First-principles data

Cs3CoI5 in Pnma was studied in r2SCAN+U+rVV10, where its calculated band gap E_g equals 2.5 eV.

the (101) POClF2 surface in Pnma was studied in r2SCAN+rVV10, where its ionisation energy equals 8.1 eV.